First-principles data

- wurtzite-phase Al₀.₆₇Sc₀.₃₃N(0001) layer between two aluminum (111) contacts held at the same potential, 8 cation planes thick, ordered alloy with zigzag chains of the rarer cation, fcc Al strained to fit the film, abrupt single-domain model, with 1 N removed and 1 O added for each outermost cation at its top interface, polarized toward the top interface: RPBE on r2SCAN+rVV10 geometries (remark: not checked against measurements; an electrode reconstructed; carriers spilled into the film in r2SCAN+rVV10, so barriers and fields reflect a pinned band edge, not the interface) out-of-plane electric field E_film (negative if opposed to the polarization P) -6.0 MV/cm
- gas-phase protolysis MoOCl4 + (CH3)3CNH2 → MoO((CH3)3CNH)Cl3 + HCl: PBE0-D3(BJ)//ωB97X-D3(BJ) (remark: the same calculation in ωB97M-V missed its lab check on activation energies) ΔH‡ (298 K, singlet path, vs. separated reactants) 16.4 kJ/mol
- gaseous IrCl(OH), name: chloro(hydroxo)iridium: r2SCAN-D4//ωB97X-D3(BJ) (remark: not checked against measurements) vertical first electron affinity 2.13 eV, adiabatic electron affinity 2.36 eV, first VDE of the corresponding monoanion 2.49 eV
- reaction C2H2* → 2 CH* on Ni-terminated δ-Ni2Si(100) (axes b < a < c): harmonic transition-state theory on r2SCAN+rVV10//rev-vdW-DF2 (remark: the same calculation in rev-vdW-DF2 missed its lab check on barriers; the saddle has no imaginary mode on a rigid slab; the surface itself rearranges; the barrier may be too low, as DFT didn't follow the whole path) log10 k_fwd (s⁻¹) at 200 °C -4.2, log10 k_fwd (s⁻¹) at 300 °C -1.1, log10 k_fwd (s⁻¹) at 400 °C 1.0, log10 of the reverse rate constant in s⁻¹ at 300 °C, per site at unit coverages 4.6, log10 of the reactive sticking coefficient at 300 °C 0.0
- hexafluorobutadiene adsorbed on bare rutile SnO2(110), coverage 0.78 per nm², intact: RPBE-D3//r2SCAN+rVV10 (remark: not checked against measurements; electrons probably enter the slab's conduction band, so it's sensitive to the cell and method; a lower structure may have been missed; depends on the slab's thickness) adsorption energy, defined as E(adsorbate/surface) − E(surface) − E(free adsorbate) -2.32 eV
- α-cristobalite SiO2(101) with 4.9 F per nm², etch step (*O)3SiF + CF4(g) → (*O)2SiF2 + *OCF3 (CF4 breaking the Si-O back bond), 1.63 nm² cell: HSE06-D3(BJ)//r2SCAN+rVV10 calculated thin-slab energy gap before the reaction step, taking surface states into account 8.23 eV, slab HOMO energy vs. vacuum before the reaction step -10.3 eV, lowest unoccupied orbital energy of the initial slab on the absolute vacuum scale -2.07 eV, calculated thin-slab bandgap (transition state, surface states included) 3.52 eV, calculated electronic gap of the thin slab model with surface-bound products, counting surface states 8.27 eV
- SiC in P63mc, As on Si's site at the C core of the basal 90° Shockley partial, 4H polytype, Burgers vector 1/3⟨1-100⟩, line along ⟨11-20⟩, glide plane (0001), core structure: glide set, with the double-period reconstruction, one defect per 12.3 Å of line: dielectric-dependent r2SCAN hybrid on r2SCAN geometries (remark: the same calculation in r2SCAN missed its lab check in Si) dislocation binding energy of the defect with charge +1, positive if attractive 0.28 eV
- WOCl₃* → WCl₃* + O* on the Si-terminated tetragonal WSi₂(112) surface: rev-vdW-DF2 (remark: the saddle has no imaginary mode on a rigid slab; further bonds break past the saddle) W–O distance in the transition state, breaking bond 2.41 Å, transition-state net Bader charge of the adsorbate -2.49 e, zero-point energy contribution to the forward activation barrier -0.04 eV
- GaP in F-43m, B on Ga's site at the antiphase boundary on (110), after sliding sideways from the ideal structure, charge 0: PBEsol on rescaled r2SCAN geometries (VASP) (remark: not checked against measurements; the reference site may not be converged) ΔE_seg (site adjacent to the fault plane, nearest position, negative = segregation favored) -0.131 eV
- bare Ru(0001), reaction [C5H14NSi]* + HfCpCl3 → Cl* + [C5H14NSi]Hf(C5H5)Cl2* (HfCpCl3 = trichloro(cyclopentadienyl)hafnium) at a full inhibitor layer of (dimethylamino)trimethylsilane (bound by SiMe3(NMe2) → SiC5H14N* + ½ H2; 1.9 per nm²), 1.57 nm² cell, gas at 10 Pa: transition-state theory on optB88-vdW//r2SCAN+rVV10 (remark: not checked against measurements; an unconfirmed saddle; with estimated vibrations) log10 of the surface reaction rate constant relative to the adsorbed state, k in s⁻¹, T = 250 °C 0.7
- cubic cobalt monosilicide (CoSi) in P2₁3, cubic, freestanding nanowire (growth direction [100], diameter 0.65 nm), 14-atom Co₇Si₇ repeat unit, axial transport at 300 K: r²SCAN (remark: not checked against measurements; partly reconstructed from the ideal cut; magnetic here, unlike the bulk, perhaps spuriously; very sensitive to the Fermi level) ballistic conductance for a Fermi level shift of -0.2 eV 2.51 G₀, ballistic conductance for a Fermi level shift of -0.1 eV 2.33 G₀, ballistic conductance for a Fermi level shift of +0.1 eV 1.52 G₀, ballistic conductance for a Fermi level shift of +0.2 eV 1.52 G₀
- wurtzite GaN with 8.33% Li and 16.7% Hf on the cation sublattice, fully relaxed, single Ga₃₆Hf₈Li₄N₄₈ SQS: HSE (remark: not checked against measurements) basal-plane static dielectric constant at fixed strain 10.14, clamped static relative permittivity along the c axis 12.07
- amorphous SiBCN with 8 at.% H (Si₂₈B₂₄N₅₄C₈H₁₀ model), reaction Si-C + H2O → Si-OH + H-C of one molecule with one Si-C bond, via the lowest-energy TS located among the bonds studied: r2SCAN on r2SCAN+rVV10 geometries (remark: barely checked against measurements; the glass is a bond-switching model; this glass's gap and easiest reactions may be those of defects; probably about 0.2 eV too low, to judge by coupled cluster on molecules; the molecule may have easier ways to react; a higher saddle may lie on the way) activation energy relative to the molecule's lowest-energy state next to the bond 0.34 eV
- Si–Rh pair (neutral atoms, isolated), zero of energy at infinitely separated atoms, lowest electronic state obtained: scalar-relativistic CCSD(T) (remark: not checked against measurements) V(r = 1.1 Å) 57.73 eV, V(r = 1.2 Å) 33.79 eV, V(r = 1.3 Å) 19.03 eV, V(r = 1.4 Å) 9.794 eV, V(r = 1.5 Å) 3.974 eV, V(r = 1.6 Å) 0.326 eV
- pristine Cu(100), ordered monolayer of the phosphonic acid C11H25O3P (R-PO(OH)2 → RPO3H* + ½ H2, R = undecyl), packing density 3.94 molecules/nm², 1 per supercell: r2SCAN+rVV10 on rev-vdW-DF2 geometries (remark: not checked against measurements) energy change per molecule on reaction of the gas with the uncoated surface (negative if energy is released) -2.76 eV, surface work function prior to functionalisation 4.69 eV
- monoclinic Al7 In1 N8 in Cm, monoclinic, As interstitial, atomically ordered alloy: r2SCAN with HSE06 band edges (remark: a lower state may be missing; the host's gap may be too narrow) (1+/0) level relative to the valence band maximum 2.27 eV, donor ionization energy (1+/0) 2.26 eV
- (100) facet of HfF₄, reaction Hf(py)* + pyridine(g) → Hf(py)2* (py = pyridine) at a top Hf atom (originally bonded to 6 F), 1.52 nm² slab cell: rev-vdW-DF2//r2SCAN+rVV10 (remark: not checked against measurements; a state may be metastable) ΔE_rxn for the ligand-uptake step -0.88 eV
- CH₃* → CH₂* + H* on Mo(321): harmonic transition-state theory on rev-vdW-DF2 (remark: this method missed its lab check on barriers) log10 k_fwd (s⁻¹) at 200 °C 6.5, log10 k_fwd (s⁻¹) at 300 °C 7.5, log10 k_fwd (s⁻¹) at 400 °C 8.3, log10 of the reverse rate constant in s⁻¹ at 300 °C, per site at unit coverages 5.8
- CH₂NH on CsCl-structured RuSi(110), mixed Ru/Si termination: detailed balance with unit sticking on r2SCAN+rVV10//rev-vdW-DF2 (remark: the same calculation in rev-vdW-DF2 missed its lab check on binding energies) log₁₀ of the desorption rate coefficient in s⁻¹ at 200 °C 4.0, log₁₀ of the desorption rate coefficient in s⁻¹ at 300 °C 6.4, log₁₀ of the desorption rate coefficient in s⁻¹ at 400 °C 8.1
- [WO₂(C₂H₄NO₂)(OH)₂]⁻ anion in water, distorted octahedral, singlet, ligand bound by 1 amine N and 1 carboxyl O; ligand, in any protonation state: glycinate: ωB97M-V/SMD//B3LYP-D4 with no outer waters IAO charge on W 2.04 e, intrinsic atomic orbital charge on the glycinate ligand -0.56 e, average net charge per OH⁻ ligand from IAO population analysis -0.47 e, IAO atomic charge averaged over the oxo O atoms -0.77 e, intrinsic atomic orbital (IAO) charge of the most positive hydrogen 0.401 e
- cubic nickel disilicide (NiSi₂) in Fm3̄m, cubic, (100) surface, outer planes as cut: Si2/Ni/Si2/Ni at depths of 0.0/1.4/2.7/4.1 Å: RPBE//rev-vdW-DF2 (remark: not checked against measurements) surface energy γ (at mid-range chemical potentials) 1.32 J/m^2
- reduced-density amorphous InGaZnO₄ (ρ = 4.75 g cm⁻³), O atom (neighbours Ga at 1.84 Å (which has 4 O), In at 2.10 Å (4 O), In at 2.15 Å (6 O); 2.65 Å from the defect) at an O vacancy (charge 0; the missing O was bonded to 1 In, 1 Ga and 2 Zn; nearest metals Zn at 2.1 Å, Ga at 2.2 Å, In at 2.3 Å, Zn at 2.4 Å and Zn at 3.0 Å), broadening = 1 eV, energy calibrated to expt. ZnO peak: r2SCAN with half a core hole (remark: not checked against measurements; a learned potential made the glass) O K-edge absorption cross section at the 1st of 3 peaks 0.83 Mb, O K-edge absorption cross section at the 2nd of 3 peaks 1.27 Mb, O K-edge absorption cross section at the 3rd of 3 peaks 0.66 Mb
- wurtzite AlN (112̄0) slab model (space group P63mc, 10 cation layers, no substrate), adsorbate density 1 HCl/27 Å² on each face: r2SCAN+rVV10 (remark: not checked against measurements) surface energy γ (mean of both faces, relative to the crystal and free HCl at 0 K) 0.95 J/m^2, E_rel (refs. bulk P63mc WZ and free HCl, 0 K) 157.9 meV per cation, [E(slab + n HCl) − E(bare slab) − n E(HCl)]/n -2.992 eV
- a single W adatom on W(110) with Pt in a quarter of its top layer: r2SCAN+rVV10 (remark: the added element's arrangement is assumed) adatom–W bond length (shortest) at the most stable site 2.45 Å, perpendicular height over the clean surface's highest atom, in the most favorable site 1.66 Å, net atomic charge from Bader analysis at the most stable site 0.06 e, magnitude of the adatom's Hirshfeld magnetic moment (spin only) at the lowest-energy site 0.00 μ_B
- NH3 adsorbed on fluorinated β-Ga2O3(010), with 2.9 terminal F and 8.7 bridging F per nm², coverage 0.73 per nm², intact: r2SCAN+rVV10 (remark: the surface is metastable, as it has a lower form; a bond of the surface opens) surface deformation energy 0.73 eV, adsorbate strain energy (distortion/interaction analysis) 0.03 eV, interaction energy of the strained adsorbate and surface in the distortion/interaction analysis -2.96 eV, dispersion component of the adsorption energy from the nonlocal correlation functional -0.12 eV, change in zero-point vibrational energy on adsorption 0.16 eV, top harmonic vibrational wavenumber of the adsorbate 3569 1/cm
- alpha-alumina in R3̄c, rhombohedral, Si-on-O substitution, q = +4, Si relaxed off-site to a vacancy–interstitial-like geometry, no electron–phonon scattering, defect density 1e20 cm⁻³, isotropic average: r2SCAN + T-matrix and Boltzmann transport (remark: this method missed its lab check on dopants that give free carriers; the defect's scattering is probably a little low) κ_L (300 K, defect IFC perturbation only) 25.7 W/mK
- SrTiO₃ perovskite, (111) epitaxial film at a biaxial misfit strain of -1%, C2/c phase, pseudocubic axes chosen so that a ≤ b ≤ c: PBEsol on r2SCAN+rVV10 geometries (remark: this method missed its lab check; its symmetry isn't settled) aa component of the electronic dielectric tensor 6.30, high-frequency dielectric constant along b 6.30, electronic (ion-clamped) permittivity along c 6.30
- second transition state in the aqueous cleavage of the Ge-Si bond of Ge(SiH3)(OH)2-SiH3 (a cluster model of SiGe) by OH⁻ with N(CH3)4⁺, 3 further explicit waters, etchant at 1 mol/L, its parts already together, associative path; at this point: Ge-Si breaks: ωB97M-V/SMD//B3LYP-D4 Wiberg bond index of the Ge–Si bond to the leaving group 0.18, intrinsic atomic orbital partial charge on the central germanium atom 1.25 e, IAO charge on the leaving Si -0.28 e
- the reaction Mo(NH2)Cl3* → Mo(NH2)Cl2* + Cl* on Mo/N-terminated β-Mo2N(001): harmonic transition-state theory on optB88-vdW//rev-vdW-DF2 (remark: the same calculation in rev-vdW-DF2 missed its lab check on barriers) log10 k_fwd (s⁻¹) at 200 °C 8.4, log10 k_fwd (s⁻¹) at 300 °C 9.2, log10 k_fwd (s⁻¹) at 400 °C 9.7, log10 of the reverse rate constant in s⁻¹ at 300 °C, per site at unit coverages 9.4
- gaseous SnCl2(SMe2), name: dichloro(dimethyl sulfide)tin: ωB97M-V//ωB97X-D3(BJ) (remark: not checked against measurements) vertical ionization energy 8.89 eV, adiabatic IP 8.48 eV, AEA (anion consists of loosely bound fragments) 1.10 eV, anion VDE (anion is a weakly bound complex of fragments) 2.02 eV
- parallel-stacked ZrSe₂ (top)/GaSe (bottom) bilayer in the AbbA BcA configuration, stacking sequence read from the bottom up, capital letters denote anions, lattice-matched by strain: HSE06 on r2SCAN+rVV10 geometries (remark: not checked against measurements) calculated E_g 1.11 eV
- interstitial H₂ in a-InGaZnO with In:Ga:Zn = 5:1:6, void-adjacent site average, E_F = E_CBM, vs. H₂(g): r²SCAN (remark: a learned potential made the glass; not checked against measurements) energy to form the defect with net charge 0 and H₂ intact 0.16 eV